Calculated properties

We ran r²SCAN + T-matrix and Boltzmann transport on an interstitial Pt atom in diamond cubic Si [No. 227] (zero net charge) (remark: this method missed its lab check; rough, as an atom is too loosely held to be harmonic) and found that its number density of defects degrading the 300 K lattice thermal conductivity by 10% is 1.7e+18 per cm³ and its number density of defects degrading the 300 K lattice thermal conductivity by 50% is 3.6e+19 per cm³.

We ran HSE06 (partly with r²SCAN force constants) + T-matrix and Boltzmann transport on a P dopant on a Ga site in cubic GaAs (charge state +2, free-carrier scattering neglected) (remark: the same calculation in r2SCAN missed its lab check on dopants that give free carriers; the defect's scattering is probably a little low) and found that its number density of defects degrading the 300 K lattice thermal conductivity by 10% is 2.7e+19 per cm³ and its number density of defects degrading the 300 K lattice thermal conductivity by 50% is 5.4e+20 per cm³.

When a Hf dopant on an Al site in wurtzite AlN (charge state +1, free-carrier scattering neglected, directionally averaged) is calculated with HSE06 (partly with r²SCAN force constants) + T-matrix and Boltzmann transport (remark: the same calculation in r2SCAN missed its lab check on dopants that give free carriers; the defect's scattering is probably a little low), the number density of defects degrading the 300 K lattice thermal conductivity by 10% is 1.5e+18 per cm³ and the number density of defects degrading the 300 K lattice thermal conductivity by 50% is 3.7e+19 per cm³.

We ran PBEsol (partly with r²SCAN force constants) + T-matrix and Boltzmann transport on a Be dopant on a C site in 4H-SiC (4H, C(k) site, q = +4, off-center Be (vacancy-interstitial-like), no phonon-carrier scattering, orientational average) (remark: the same calculation in r2SCAN missed its lab check on dopants that give free carriers; the defect's scattering is probably a little low; from a small supercell, whose images affect the defect strongly) and found that its number density of defects degrading the 300 K lattice thermal conductivity by 10% is 3e+18 per cm³ and its number density of defects degrading the 300 K lattice thermal conductivity by 50% is 5.5e+19 per cm³.

We ran r²SCAN + T-matrix and Boltzmann transport on an interstitial H atom in B1 MgO (charge state +1, free-carrier scattering neglected) (remark: this method missed its lab check on dopants that give free carriers; the defect's scattering is probably a little low) and found that its number density of defects degrading the 300 K lattice thermal conductivity by 10% is 3.8e+19 per cm³ and its number density of defects degrading the 300 K lattice thermal conductivity by 50% is 5.6e+20 per cm³.

We ran r²SCAN + T-matrix and Boltzmann transport on a Hf dopant on a Ga site in hexagonal GaN (charge state +1, free-carrier scattering neglected, directionally averaged) (remark: this method missed its lab check on dopants that give free carriers; the defect's scattering is probably a little low) and found that its number density of defects degrading the 300 K lattice thermal conductivity by 10% is 4.7e+18 per cm³ and its number density of defects degrading the 300 K lattice thermal conductivity by 50% is 7.2e+19 per cm³.

We ran PBEsol (partly with r²SCAN force constants) + T-matrix and Boltzmann transport on S on O's site in alpha-Al2O3 [R-3c] (neutral, averaged over directions) (remark: the same calculation in r2SCAN missed its lab check) and found that its number density of defects degrading the 300 K lattice thermal conductivity by 10% is 6.1e+19 per cm³.

When Cu on Al's site in AlSb [F-43m] (charge -2, no free-carrier scattering) is calculated with HSE06 (partly with r²SCAN force constants) + T-matrix and Boltzmann transport (remark: the same calculation in r2SCAN missed its lab check on dopants that give free carriers; the defect's scattering is probably a little low), the number density of defects degrading the 300 K lattice thermal conductivity by 10% is 7.5e+18 per cm³ and the number density of defects degrading the 300 K lattice thermal conductivity by 50% is 1.1e+20 per cm³.

When a Sn dopant on a Zn site in wurtzite ZnO [No. 186] (charge state +2, free-carrier scattering neglected, directionally averaged) is calculated with PBEsol (partly with r²SCAN force constants) + T-matrix and Boltzmann transport (remark: the same calculation in r2SCAN missed its lab check on dopants that give free carriers; the defect's scattering is probably a little low; the change in the bonds probably reaches beyond the atoms calculated), the number density of defects degrading the 300 K lattice thermal conductivity by 10% is 1.9e+19 per cm³ and the number density of defects degrading the 300 K lattice thermal conductivity by 50% is 3e+20 per cm³.

When a substitutional Zn atom in diamond-cubic Ge [No. 227] (charge state -2, free-carrier scattering neglected) is calculated with PBEsol (partly with r²SCAN force constants) + T-matrix and Boltzmann transport (remark: the same calculation in r2SCAN missed its lab check on dopants that give free carriers; the host's gap nearly or wholly closes in this functional; sensitive to a small gap between the defect's levels), the number density of defects degrading the 300 K lattice thermal conductivity by 10% is 2.6e+19 per cm³ and the number density of defects degrading the 300 K lattice thermal conductivity by 50% is 5.7e+20 per cm³.

When a F dopant on a P site in zinc blende BP (charge state 0, optimized geometry with off-center F) is calculated with r²SCAN + T-matrix and Boltzmann transport (remark: this method missed its lab check), the number density of defects degrading the 300 K lattice thermal conductivity by 10% is 1.6e+18 per cm³ and the number density of defects degrading the 300 K lattice thermal conductivity by 50% is 2.8e+19 per cm³.

When a Sn dopant on a Si site in beta-Si3N4 (charge state -2, off-site Sn (interstitial–vacancy-like), free-carrier scattering neglected, directionally averaged) is calculated with HSE06 (partly with r²SCAN force constants) + T-matrix and Boltzmann transport (remark: the same calculation in r2SCAN missed its lab check on dopants that give free carriers; the defect's scattering is probably a little low; this method makes the pure crystal's conductivity far too high; a defect's relative effect may be much too large), the number density of defects degrading the 300 K lattice thermal conductivity by 10% is 2.4e+18 per cm³ and the number density of defects degrading the 300 K lattice thermal conductivity by 50% is 3.4e+19 per cm³.